[MACE-MPA-0+D3(BJ) (machine-learned potential)] monoclinic Au2 Rb2 Te4 Th1 (C2/m, no. 12): formation energy = -0.83 eV/atom